Calculated properties

crystal	symmetry	system	functional	result
Ba3HfZr2O9	Cmmm	-	PBE	mean electron effective mass 0.47 electron masses
CuPt-type InAlP2	-	biaxially strained by -1.2% in the (0001) plane	PET-MAD-S 1.6 (machine-learned potential)	energy relative to the unstrained cell 3.219 meV/atom; mean in-plane stress, positive in tension -1.894 GPa